First-principles data

Q: What does HSE give for rhombohedral Ca₃Cl₈Mn in No. 166?
A: The largest absolute integrated magnetization in any Mn atomic sphere is 4.54 Bohr magnetons.

Q: What does r2SCAN + spin-orbit coupling give for CaMg5Cl12 in C2/m?
A: The bandgap (r2SCAN, SOC included) is 6.27 eV.